DFT results

reduced-density amorphous InGaZnO4 (ρ = 5.24 g cm⁻³), Ga atom (bonded to 4 O at 1.82 to 1.86 Å), defect-free, quenched sample 4 by HSE06 on r²SCAN geometries (remark: such values missed their lab check; a learned potential made the glass) => ⁷¹Ga NMR quadrupolar coupling parameter C_Q 17.5 MHz